Calculated properties

[r2SCAN] Ir9La2Sr (R-3m): formation energy = -0.46 eV/atom
[r2SCAN+rVV10] PbSnGeCl6 (P42nm): formation energy = -1.12 eV/atom
[r2SCAN] SnTi3O (Cmcm): formation energy = -1.31 eV/atom
[r2SCAN] HfAuGe2 (P4/nmm): formation energy = -0.32 eV/atom
[r2SCAN] Ag5YbRa2S6 (C2/m): formation energy = -1.14 eV/atom
[r2SCAN+U+rVV10] KPuVBr6 (P-31c): formation energy = -1.68 eV/atom
[r2SCAN+U+rVV10] KNaMnBr4 (P21/m): formation energy = -1.57 eV/atom
[r2SCAN] Ti2C (R-3m): formation energy = -0.73 eV/atom
[r2SCAN+rVV10] UPb2CaS6 (P2_1/c): formation energy = -1.25 eV/atom
[r2SCAN] ScMn6Sn6 (P6/mmm): formation energy = -0.15 eV/atom
[r2SCAN] SrCa2Zn2In2 (R-3m): formation energy = -0.41 eV/atom
[r2SCAN] BeSeO3 (Pbca): formation energy = -1.63 eV/atom
[r2SCAN] GaCuAg2F6 (P2_1/c): formation energy = -1.85 eV/atom
[r2SCAN] PuCu2Na2S4 (C2/m): formation energy = -1.23 eV/atom
[r2SCAN] BaYIO6 (P312): formation energy = -2.07 eV/atom
[r2SCAN] Sn4Ga (C2/m): formation energy = 0.23 eV/atom
[r2SCAN+rVV10] PuCs3Br7 (Cm): formation energy = -1.86 eV/atom
[r2SCAN] Rh2NbGa (P4/mmm): formation energy = -0.65 eV/atom
[r2SCAN] AuPdF4 (C2/c): formation energy = -1.15 eV/atom
[r2SCAN+rVV10] SrSnSb (Cmcm): formation energy = -0.67 eV/atom
[r2SCAN+rVV10] AlIn2Se4 (I-42m): formation energy = -0.69 eV/atom
[r2SCAN+U+rVV10] CsAg2MnCl6 (P-1): formation energy = -1.22 eV/atom
[r2SCAN] V4Cr2S9 (C2/c): formation energy = -1.14 eV/atom
[r2SCAN+U] Cu2AgF6 (P2_1/c): formation energy = -1.68 eV/atom